Computed values

According to TASK, an O vacancy near the interface of amorphous Al2O3 on amorphous InGaZn4O7 (1.9 Å into the amorphous Al2O3 from interface 1, at a site bonded to 4 Al) (remark: one site in one model; one charge is only metastable; not converged with the cell's size; a lower structure may be missing; the same calculation in HSE06 missed its lab check) has a transition level above valence band of amorphous InGaZn4O7 (+2/0) of 3.38 eV.
At the HISS level, near-interfacial V_O defect with one N atom added, a-HfO2 on a-InGaZn4O7 (0.2 Å into the amorphous HfO2 from interface 1) (remark: one site in one model; a metastable level in HSE06; the glass itself may hold the carrier; includes a wider rearrangement of the stack; the same calculation in HSE06 missed its lab check) shows a transition level above valence band of amorphous InGaZn4O7 (+2/+1) of 2.89 eV and a transition level above valence band of amorphous InGaZn4O7 (+1/0) of 2.46 eV.